{"formula": "CsK2AsO4 (100)", "sg": "I-42m", "case": "6.4 Å thick layer", "xc": "DFT (PBEsol)", "ionization energy [eV]": 4.25}
{"formula": "CeCo3B2", "sg": "P6/mmm", "case": "neutral cobalt antisite on the boron site, 36-atom supercell, referenced to the pure elements", "xc": "MACE-MPA-0 (machine-learned potential)", "E_form [eV]": 2.15}
{"formula": "TaNbNi (010)", "sg": "Fddd", "case": "6.3 Å thick layer", "xc": "HSE06 hybrid DFT", "remark": "doubtful: it includes the strain energy of another functional's geometry", "surface energy [J m⁻²]": 2.74}
{"formula": "RaPo3", "sg": "P4/mbm", "case": "(100) surface, 12.3 Å film", "xc": "BEEF-vdW", "ionization energy [eV]": 4.81}
{"formula": "Ru3CoAgAl5", "sg": "Cm", "case": "neutral vacant aluminum site (next to 2 Ag, 4 Al, 1 Co and 3 Ru), 30-atom host supercell", "xc": "HISS", "near-Fermi-level density of states (DOS, window half-width ≈ 0.4 eV) [states/eV per atom]": 0.192, "spin polarisation near the Fermi level [%]": 4.32, "M_tot per cell [μ_B]": 9.036, "largest single-site spin moment (m_max) [μ_B]": 2.547}
{"formula": "HfVAu4", "sg": "P4/mmm", "xc": "DFT (PBEsol)", "magnetic moment per atom [μB per atom]": 0.26}
{"formula": "Cd4ZnS4Se (11-20)", "sg": "R3m", "case": "6.1 Å thick layer", "xc": "HSE06 hybrid DFT", "ionization energy [eV]": 6.42}
{"formula": "Ni6In2N", "sg": "P4/mmm", "case": "neutral Ni vacancy (12-fold site), 36-atom cell, from the pure elements", "xc": "r2SCAN+rVV10", "E_form [eV]": 0.71}
{"formula": "Rb2NiF5", "sg": "P4/mmm", "case": "barium replacing rubidium, sublattice concentration 1/8", "xc": "DFT (PBEsol)", "remark": "doubtful", "substitution energy E_sub [eV]": -3.21}
{"formula": "TiIrO4 (100)", "sg": "Pmn21", "case": "9.2 Å thick layer", "xc": "DFT-LDA", "remark": "doubtful: it includes the strain energy of another functional's geometry", "surface energy [J m⁻²]": 2.37}
{"formula": "antifluorite Li2S", "case": "neutral vacant lithium site, in the sulfur-rich limit, using a cell of 48 atoms", "xc": "DFT (PBEsol)", "E_form [eV]": 1.35}
{"formula": "Ta2NbMo8 (100)", "sg": "C2/m", "case": "7.8 Å thick layer", "xc": "DFT (PBEsol)", "computed band gap E_g [eV]": 0.00}
{"formula": "Ge11Si", "sg": "P-4m2", "xc": "DFT-LDA", "computed energy of the lowest unoccupied state relative to the highest occupied state [eV]": 0.167}
{"formula": "ZnMoO4", "sg": "C2/m", "xc": "r2SCAN meta-GGA", "ΔE_f [eV/atom]": -1.97, "experiment": "ZnMoO4 (P-1): formation enthalpy -1139.7 kJ/mol, or -1.9687 eV/atom"}
{"formula": "La3InGe", "sg": "Fmmm", "xc": "r2SCAN+SOC", "near-Fermi-level density of states (DOS, window half-width ≈ 0.4 eV) [states/eV per atom]": 0.787}
{"formula": "La2Ni2GeP", "sg": "Amm2", "xc": "r2SCAN meta-GGA", "near-Fermi-level density of states (DOS, window half-width ≈ 0.4 eV) [states/eV per atom]": 0.626}
{"formula": "L12 ScRh3 (311)", "case": "7.0 Å thick layer", "xc": "DFT (PBEsol)", "computed band gap E_g [eV]": 0.00}
{"formula": "CuCoNiO4", "sg": "Imma", "case": "neutral vacant copper site, 28-atom host supercell", "xc": "HISS", "remark": "doubtful: the cells may be in different spin or electronic states, so their differences needn't come from the stated change", "computed maximum bandgap in the neighbourhood of the Fermi energy [eV]": 0.484, "computed energy of the lowest unoccupied state relative to the highest occupied state [eV]": 0.484}
{"formula": "AgAuCu4I4Br4", "sg": "Imm2", "xc": "DFT (PBEsol)", "ΔE_f [eV/atom]": -0.33}
{"formula": "RuPdGaAl", "sg": "F-43m", "xc": "vdW-DF2", "ΔE_f [eV/atom]": -0.46}
{"formula": "Al7P5As2", "sg": "R3m", "case": "neutral vacant aluminum site (site 5 of 7), 56-atom supercell, referenced to the pure elements", "xc": "r2SCAN meta-GGA", "E_form [eV]": 5.30}
{"formula": "CoNiCu", "sg": "P4mm", "xc": "MACE-MPA-0 (machine-learned potential)", "ΔE_f [eV/atom]": 0.09}
{"formula": "K2PbSeTe", "sg": "P21/m", "case": "neutral vacant lead site, 40-atom host supercell", "xc": "DFT-LDA", "computed maximum bandgap in the neighbourhood of the Fermi energy [eV]": 1.238, "computed energy of the lowest unoccupied state relative to the highest occupied state [eV]": 0.000}
{"formula": "Sc2SiTe", "sg": "R-3m", "case": "(10-10) surface, 6.8 Å film", "xc": "DFT (PBEsol)", "surface energy [J m⁻²]": 0.95}